Simulation summary

When the etch step (*O)Si(OH)3 + HF(g) → *OH + SiF(OH)3(g) (HF breaking the last Si-O back bond; once the site has reacted with 2 H2O) on amorphous SiO2 surface with a coverage of 4.1 OH/nm² (at the Si atom initially coordinated to four O atoms at 1.61, 1.61, 1.63 and 1.65 Å, breaking the 1.63 Å bond, 1.45 nm² supercell) is calculated with transition-state theory on HSE06-D3(BJ)//r²SCAN+rVV10 with a ωB97M-V cluster correction (remark: r2SCAN+rVV10 missed its lab check on barriers; one patch of a glass that a learned potential made; one site of one small amorphous model; the surface is metastable, as it has a lower form), the log base 10 of the number of barrier crossings per second per open site from the gas at 250 °C and 1 Torr is -6.9, the log base 10 of the number of barrier crossings per second per open site from the gas at 600 °C and 1 Torr is -3.3, the log₁₀[k(25 °C)/s⁻¹] for reaction from the adsorbed complex is -13.6, the log₁₀[k(250 °C)/s⁻¹] for reaction from the adsorbed complex is -2.8 and the log₁₀[k(600 °C)/s⁻¹] for reaction from the adsorbed complex is 3.0.

We ran transition-state theory on ωB97M-V//r²SCAN+rVV10 with a CCSD(T) cluster correction on the reaction SnH4(g) + H* → SnH3* + H2(g) (exchange with a surface group; the molecule's Sn atom gives one of its own H atoms to the leaving group, and takes the surface's) at a surface Si atom on Si(110) surface with H termination (1.25 nm² slab cell) (remark: not checked against measurements) and found that its decadic logarithm of the rate per available site in 1/s, from the gas phase over the barrier, at 1 Torr and 400 °C is -9.8, its decadic logarithm of the rate per available site in 1/s, from the gas phase over the barrier, at 1 Torr and 600 °C is -6.5, its decadic logarithm of the rate per available site in 1/s, from the gas phase over the barrier, at 1 Torr and 800 °C is -4.3, its decadic logarithm of the rate per available site in 1/s, from the gas phase over the barrier, at 1 Torr and 1000 °C is -2.8 and its lg(k/s⁻¹), adsorbed state → TS, at 400 °C is -1.9.